Simulation summary

Crystal	System	Functional	Mean bond length around W [Å]
wurtzite GaN with 25% Zn and 8.33% W on the cation sublattice	σ = 0, single SQS configuration, Ga32Zn12W4N48	r2SCAN+rVV10	1.874